Simulation summary

* hydroxylated monoclinic HfO2 (-111) facet with 2.3 terminal OH and 2.3 μ-OH groups per nm², surface O atom (bonded to Hf, and to Hf of the adsorbate; accepting an H bond from O; level with the adsorbate-free surface's top heavy atom) beside the adsorbed product of the step O-Hf(C5H5)(NMe2)2* + O3 → O-Hf(C5H5)(NMe2)(NMeCH2-OOOH)* (earlier: HfCp(NMe2)3 binds at O-H and loses NMe2 as HNMe2), coverage = 0.76/nm2: r²SCAN+rVV10 (remark: the product may have lower forms) d(O–Hf) 2.04 Å, surface–adsorbate O–Hf bond length 1.95 Å, H···acceptor distance of the hydrogen bond accepted from O 1.72 Å